First-principles data

Formula; Symmetry; Case; Method; Relative change in volume ΔV/V_0 [%]
hexagonal TaNb5N6; P-6m2; external pressure of 5 GPa; GGA-PBE; -1.504
tetragonal In3PSb2; I4/mmm; external pressure of 3 GPa; r²SCAN; -4.455
tetragonal Ba2ZrTiO6; P4/mmm; external pressure of 16 GPa; GGA-PBE; -8.147
tetragonal Ba2BiNbO6; P4/mmm; external pressure of 4 GPa; GGA-PBE; -3.098
hexagonal gallium sesquiselenide (Ga2Se3); P6_122; external pressure of 4.5 GPa; GGA-PBEsol; -9.969
BaMn2SnO6; P4/mmm; at 1.5 GPa; GGA-PBEsol; -0.822
rhombohedral BiSb3Se3Te3; R3m; external pressure of 4.5 GPa; r²SCAN+D3(BJ); -9.186
hexagonal Na2PbSnO4; P-6m2; external pressure of 10 GPa; GGA-PBE; -11.42
rhombohedral ordered InAs0.4Sb0.6; R3m; external pressure of 1 GPa; GGA-PBE; -2.325
tetragonal Cu2CdSnTe4; I-42m; external pressure of 0.5 GPa; GGA-PBEsol; -0.951
Mg4As2O9; P-3; at 6 GPa; GGA-PBE; -3.747
ScAuGe; P63mc; at 5 GPa; r²SCAN; -4.051
rhombohedral Ti4Co7Ge3Si3; R3m; external pressure of 4 GPa; r²SCAN; -1.927
layered perovskite Sr2MoO4; I4/mmm; at 8 GPa; GGA-PBEsol; -4.645
hexagonal gallium monoarsenide (GaAs); P6_3/mmc; external pressure of 8 GPa; GGA-PBEsol; -8.064
BaCaHf2O6; P4/mmm; at 3 GPa; GGA-PBE; -1.807
trigonal Na2PdC2; P-3m1; external pressure of 10 GPa; r²SCAN; -16.66
AlB3N3P; P3m1; at 0.5 GPa; PBE+D3(BJ); -0.307
tetragonal Sn2FeNbO6; P4/mmm; external pressure of 1.5 GPa; GGA-PBEsol; -0.994
hexagonal ReSeO6; P6/mmm; external pressure of 4.5 GPa; DFT-LDA; -3.340
L10 PtFe; -; external pressure of 3 GPa; GGA-PBEsol; -1.302
trigonal Ti2VCu3; P3m1; external pressure of 4 GPa; DFT-LDA; -2.418
NiCuAl3; P3m1; at 2.5 GPa; GGA-PBEsol; -1.844
Ga4PBi2Sb; I-42m; at 1 GPa; GGA-PBEsol; -1.823